Simulation summary

Within BEEF-vdW, CuCo₂Ti₃ (10-10) (space group P-3m1) (14.5 Å thick layer) is found to have a magnetic moment of 0.05 μB/atom. AlSc₇N₈ (space group P2/m) was studied in HSEsol, where its calculated widest gap near the Fermi level equals 1.014 eV and its calculated gap between filled and empty levels equals 1.014 eV. beta-Po (10-10) (6.9 Å thick layer) was studied in DFT (PBEsol), where its density of states within about 0.2 eV of the Fermi level equals 0.534 states/eV per atom. Within PET-OMat-S (machine-learned potential), V₂SeS (space group Pmc2₁) is found to have a volume of 14.9 Å³/atom. Oxygen-site selenium (SeO) in Zr₃O (space group R-3c) (1/8 substitution) was studied in HLE17, where its density of states within about 0.4 eV of the Fermi level equals 0.761 states/eV per atom. Strontium-site potassium (KSr) in Ca₄Sr₄Ba (space group I4/mmm) (1/12 substitution) was studied in hybrid DFT (HSE06), where its density of states within about 0.4 eV of the Fermi level equals 0.982 states/eV per atom. Within HSEsol, LaMg₄Ba₃ (110) (space group P4/mmm) (5.9 Å thick layer) is found to have a density of states within about 0.2 eV of the Fermi level of 1.049 states/eV per atom. A neutral vacancy on the indium sublattice (VIn) (site 4 of 6) in Ga₂In₆Te₃Se₅ (space group P3m1) (48-atom supercell, elemental reference states) was studied in HSE06+D3(BJ) (remark: doubtful: it includes the strain energy of another functional's geometry), where its formation energy equals 2.59 eV.